DFT results

[DFT-PBEsol] carbon grain boundary diffusion in fcc silver at the Σ9 (221)[1-10] symmetric tilt GB (remark: the same calculation in r2SCAN missed its lab check): migration barrier of the interstitial C (along [1-10]) = 0.26 eV, migration barrier of the interstitial C (along [11-4]) = 0.89 eV